Calculated properties

At the r2SCAN+U level, tetratitanium heptoxide (P1) shows an elastic constant C24 of -7.4 GPa, an elastic constant C25 of -9.6 GPa, an elastic constant C26 of -2.6 GPa, an elastic constant C34 of 15.5 GPa, an elastic constant C35 of 2.3 GPa and an elastic constant C36 of 10.7 GPa.
According to r²SCAN, Mg₂IrPt (Fm3̄m) has an elastic constant C11 of 216 GPa, an elastic constant C12 of 117 GPa and an elastic constant C44 of 103 GPa.
According to r²SCAN, HgZn(AsO₄)(OH) (Pnma) has an elastic constant C11 of 88.7 GPa, an elastic constant C12 of 37.5 GPa, an elastic constant C13 of 52.6 GPa, an elastic constant C22 of 111 GPa, an elastic constant C23 of 72.9 GPa and an elastic constant C33 of 220 GPa.
At the r²SCAN level, YNi₄Rh (Cmmm) shows an elastic constant C44 of 71.0 GPa, an elastic constant C55 of 82.7 GPa and an elastic constant C66 of 74.1 GPa.
At the r²SCAN level, Cu₂HgIn₂S₅ (Cm) shows an elastic constant C44 of 30.9 GPa, an elastic constant C55 of 28.6 GPa, an elastic constant C66 of 14.7 GPa, an elastic constant C15 of -3.0 GPa, an elastic constant C25 of -3.8 GPa and an elastic constant C35 of 10.7 GPa.
According to r2SCAN+rVV10, Sr(ClO₄)₂·4H₂O (P1̄) has an elastic constant C45 of -2.3 GPa, an elastic constant C46 of -1.4 GPa and an elastic constant C56 of -1.9 GPa.
According to r2SCAN+rVV10, C12H12CdCl2N2O2 (P-1) has an elastic constant C45 of -2.0 GPa, an elastic constant C46 of -7.8 GPa and an elastic constant C56 of -1.9 GPa.
At the r2SCAN+rVV10 level, Cr₄TiTe₈ (P3̄m1) shows an elastic constant C11 of 101 GPa, an elastic constant C12 of 32.2 GPa, an elastic constant C13 of 32.2 GPa, an elastic constant C33 of 65.2 GPa, an elastic constant C44 of 40.1 GPa and an elastic constant C14 of 7.0 GPa.
According to r²SCAN, Zn2MnPd2O8 (C2/m) has an elastic constant C44 of 84.2 GPa, an elastic constant C55 of 51.0 GPa, an elastic constant C66 of 5.6 GPa, an elastic constant C15 of 25.1 GPa, an elastic constant C25 of -10.1 GPa and an elastic constant C35 of -13.0 GPa.
At the r2SCAN+U level, MnGa4O8 (C2/m) shows an elastic constant C44 of 76.7 GPa, an elastic constant C55 of 67.8 GPa, an elastic constant C66 of 96.2 GPa, an elastic constant C15 of -25.4 GPa, an elastic constant C25 of -19.0 GPa and an elastic constant C35 of -10.0 GPa.
According to r2SCAN+rVV10, C₁₅H₁₂N₂O₃ (P2₁) has an elastic constant C46 of 0.0 GPa.
According to r2SCAN+U, CuFeF₆ (R3̄) has an elastic constant C15 of -0.6 GPa.
At the r²SCAN level, NiAuIn₂ (P3̄m1) shows an elastic constant C11 of 121 GPa, an elastic constant C12 of 87.4 GPa, an elastic constant C13 of 70.6 GPa, an elastic constant C33 of 196 GPa, an elastic constant C44 of 38.1 GPa and an elastic constant C14 of 9.3 GPa.
According to r²SCAN, Sc₈MnZn₂ (C2/m) has an elastic constant C11 of 105 GPa, an elastic constant C12 of 36.0 GPa, an elastic constant C13 of 43.0 GPa, an elastic constant C22 of 118 GPa, an elastic constant C23 of 45.5 GPa and an elastic constant C33 of 91.4 GPa.
At the r2SCAN+rVV10 level, CaAg₂SiSe₄ (I222) shows an elastic constant C11 of 95.4 GPa, an elastic constant C12 of 34.4 GPa, an elastic constant C13 of 47.7 GPa, an elastic constant C22 of 61.9 GPa, an elastic constant C23 of 31.0 GPa and an elastic constant C33 of 46.0 GPa.
At the r²SCAN level, La₄Ga₃ (R3̄) shows an elastic constant C15 of 5.6 GPa.
According to r2SCAN+rVV10, In₅Sn₂Bi₅ (C2/m) has an elastic constant C46 of 0.6 GPa.
At the r²SCAN level, Y₂Zn₂Ga (C2/m) shows an elastic constant C44 of 66.6 GPa, an elastic constant C55 of 41.0 GPa, an elastic constant C66 of 43.4 GPa, an elastic constant C15 of 0.8 GPa, an elastic constant C25 of 2.0 GPa and an elastic constant C35 of 4.7 GPa.
At the r2SCAN+U level, LiV(PO4)F (P-1) shows an elastic constant C44 of 65.0 GPa, an elastic constant C55 of 57.0 GPa, an elastic constant C66 of 47.0 GPa, an elastic constant C14 of 2.0 GPa, an elastic constant C15 of 3.9 GPa and an elastic constant C16 of -13.0 GPa.
According to r²SCAN, La2CoCu (P21/m) has an elastic constant C46 of 1.9 GPa.
At the r²SCAN level, Rh6IrZn (P4/mmm) shows an elastic constant C11 of 413 GPa, an elastic constant C12 of 193 GPa, an elastic constant C13 of 194 GPa, an elastic constant C33 of 387 GPa, an elastic constant C44 of 161 GPa and an elastic constant C66 of 174 GPa.
At the r²SCAN level, TiCrMn₂ (P4/mmm) shows an elastic constant C11 of 149 GPa, an elastic constant C12 of 52.6 GPa, an elastic constant C13 of 45.2 GPa, an elastic constant C33 of 120 GPa, an elastic constant C44 of 90.3 GPa and an elastic constant C66 of 74.9 GPa.
At the r2SCAN+rVV10 level, C10H10N4O (Cc) shows an elastic constant C11 of 16.1 GPa, an elastic constant C12 of 12.0 GPa, an elastic constant C13 of 14.3 GPa, an elastic constant C22 of 18.2 GPa, an elastic constant C23 of 10.0 GPa and an elastic constant C33 of 28.5 GPa.
According to r²SCAN, LaPt₅Ge₂ (Immm) has an elastic constant C44 of 37.5 GPa, an elastic constant C55 of 56.6 GPa and an elastic constant C66 of 36.3 GPa.
According to r²SCAN, BaCuF₆ (P1̄) has an elastic constant C45 of 7.0 GPa, an elastic constant C46 of 4.1 GPa and an elastic constant C56 of 9.9 GPa.
According to r²SCAN, Zr2Ga2Al (C2/m) has an elastic constant C44 of 109 GPa, an elastic constant C55 of 69.2 GPa, an elastic constant C66 of 88.0 GPa, an elastic constant C15 of -0.5 GPa, an elastic constant C25 of -3.6 GPa and an elastic constant C35 of 0.7 GPa.
According to r²SCAN, Sr₂RhCu₃Ga₄ (P4̄m2) has an elastic constant C11 of 113 GPa, an elastic constant C12 of 42.3 GPa, an elastic constant C13 of 64.2 GPa, an elastic constant C33 of 100 GPa, an elastic constant C44 of 43.9 GPa and an elastic constant C66 of 19.4 GPa.
At the r²SCAN level, NbRhSi (Pnma) shows an elastic constant C44 of 138 GPa, an elastic constant C55 of 133 GPa and an elastic constant C66 of 157 GPa.
According to r²SCAN, Zr₂RhIn (P4/mmm) has an elastic constant C11 of 192 GPa, an elastic constant C12 of 89.2 GPa, an elastic constant C13 of 89.8 GPa, an elastic constant C33 of 168 GPa, an elastic constant C44 of 55.1 GPa and an elastic constant C66 of 42.2 GPa.
At the r²SCAN level, AgCrTiS₄ (I2₁2₁2₁) shows an elastic constant C44 of 30.6 GPa, an elastic constant C55 of 32.3 GPa and an elastic constant C66 of 18.6 GPa.
According to r²SCAN, Ag4AuAl (Cmmm) has an elastic constant C44 of 49.2 GPa, an elastic constant C55 of 60.2 GPa and an elastic constant C66 of 40.2 GPa.
According to r2SCAN+rVV10, tellurium disulfide (C2) has an elastic constant C46 of -9.4 GPa.